Calculated properties

LDA run on alpha-Cr, yttrium on a lattice site, substitution level 1/32 finished: substitutional energy = 3.47 eV
HSE06 run on Ta3B2 (#127), substitutional fluorine impurity at the boron site, substitution level 1/12 (remark: doubtful: it includes the strain energy of another functional's geometry) finished: substitutional energy = 1.48 eV
HSE06+D3(BJ) run on PdTe4 (#53), substitutional phosphorus impurity at the tellurium site (4-fold site), substitution level 1/32 (remark: doubtful: it includes the strain energy of another functional's geometry) finished: substitutional energy = 0.71 eV
HSE06+D3(BJ) run on beta-As2Te3, substitutional beryllium impurity at the tellurium site (6-fold site), substitution level 1/21 (remark: doubtful: it includes the strain energy of another functional's geometry) finished: substitutional energy = 2.57 eV
r2SCAN run on BaP3 (#12), substitutional tin impurity at the phosphorus site (3-fold site), substitution level 1/24 finished: substitutional energy = 1.24 eV
BEEF-vdW run on Ti3Sn (Pm-3m), Sc substituting for Ti, 1 in 24 (remark: doubtful: it includes the strain energy of another functional's geometry) finished: substitutional energy = -0.04 eV
HSE06 run on RuLaBa2O6 (#2), substitutional bromine impurity at the oxygen site (site 3 of 3), substitution level 1/18 (remark: not the ground state) finished: substitutional energy = 2.55 eV
r2SCAN+rVV10 run on tetragonal perovskite HfSrO3, substitutional indium impurity at the hafnium site, substitution level 1/6 (remark: doubtful: it includes the strain energy of another functional's geometry) finished: substitutional energy = 8.37 eV
PBEsol run on Sn4GeSi3 (#38), substitutional lead impurity at the germanium site, substitution level 1/4 finished: substitutional energy = 0.83 eV
HSE06 run on TlRuOCl4, substitutional sulfur impurity at the chlorine site in a sheet, substitution level 1/16 (remark: doubtful: it includes the strain energy of another functional's geometry) finished: substitutional energy = 1.08 eV
PET-OMat-S (machine-learned potential) run on La2Pt2In (P4/mbm), Pb substituting for In, 1 in 6 finished: substitutional energy = 0.16 eV
PET-OMat-S (machine-learned potential) run on tetragonal GaAgS2, substitutional scandium impurity at the silver site, substitution level 1/16 finished: substitutional energy = -1.87 eV
rVV10 run on Sn3TaS7Se (#156), substitutional antimony impurity at the tantalum site, substitution level 1/4 finished: substitutional energy = 1.35 eV
PET-OMAD-S (machine-learned potential) run on Si (#206), carbon on a lattice site, substitution level 1/64 finished: substitutional energy = 0.99 eV
PBEsol run on Nb5Ta3P8 (#38), substitutional titanium impurity at the niobium site (site 3 of 4), substitution level 1/10 finished: substitutional energy = -0.13 eV
PET-OMAD-S (machine-learned potential) run on Mg3Au2Zn (P4/mmm), Pt substituting for Au, 1 in 16 finished: substitutional energy = -0.40 eV
r2SCAN run on Zn6Cd2S5Te3 (#156), substitutional copper impurity at the zinc site (site 5 of 6), substitution level 1/18 finished: substitutional energy = 0.95 eV
HSE06 run on Al2CuAg (#156), substitutional gallium impurity at the aluminum site (next to 3 Ag and 9 Al), substitution level 1/18 finished: substitutional energy = 0.11 eV
SevenNet-0 (machine-learned potential) run on BiCa4Te2Br (#139), substitutional arsenic impurity at the bismuth site, substitution level 1/5 finished: substitutional energy = -1.15 eV
HSE06 run on L11 PtCu (R-3m), Cr substituting for Cu, 1 in 16 finished: substitutional energy = -0.19 eV
HSE06 run on CaBi2O4 (C2/m), Zr substituting for Bi, 1 in 8 (remark: doubtful: it includes the strain energy of another functional's geometry) finished: substitutional energy = -4.66 eV
LDA run on Al3Ga3In2Sb8 (#1), substitutional tellurium impurity at the antimony site (site 6 of 8), substitution level 1/16 (remark: doubtful: it includes the strain energy of another functional's geometry) finished: substitutional energy = 0.13 eV
r2SCAN run on B2 HgCa, substitutional silver impurity at the mercury site, substitution level 1/16 finished: substitutional energy = 0.67 eV
HSE06 run on SnSiGe2 (#26), substitutional aluminum impurity at the tin site (site 2 of 2), substitution level 1/8 (remark: doubtful: it includes the strain energy of another functional's geometry) finished: substitutional energy = 0.08 eV